Computed values

| compound | symmetry | theory | result |
|---|---|---|---|
| orthorhombic Ca$_3$PbS$_4$ | No. 47 | DD-RSH-CAM with spin-orbit coupling | calculated bandgap energy 2.4 eV |
| monoclinic In$_2$S$_5$ | No. 12 | HSE06, on the structure from r²SCAN+rVV10, of the electrons alone, at long wavelengths | birefringence Δn calculated with HSE06 1.112; n$_{HSE06}$ 2.777 |